Q: What does r2SCAN+rVV10 on rescaled r2SCAN geometries give for He bound to a monovacancy in titanium [P63/mmc] (He next to 3 Ti) (remark: not checked against measurements)?
A: The binding energy E_b between the vacancy and the He interstitial (zero-point vibrations omitted, positive if binding is favourable) is 1.29 eV and the zero-point-corrected vacancy binding energy E_bind of interstitial He (ZPE from r2SCAN, positive when binding is favorable) is 1.34 eV.